DFT results

According to DFT (LDA), ordered InBr0.25Cl0.25I0.5 in Cm, #8 has a calculated band gap of 0.81 eV.